reaction NH<sub>3</sub>* + Cl* → NH<sub>2</sub>* + HCl* on the Mo(110) surface; rev-vdW-DF2 (remark: this method missed its lab check; probably too high; only an estimate, as no saddle converged); activation barrier from the separately adsorbed reactants: 1.78 eV
reaction CCCHCHCHCC* + O* → CCCHCCHCC* + OH* on the Ru(10-15) surface; optB88-vdW//rev-vdW-DF2 (remark: the same calculation in rev-vdW-DF2 missed its lab check); activation barrier from the separately adsorbed reactants: 1.67 eV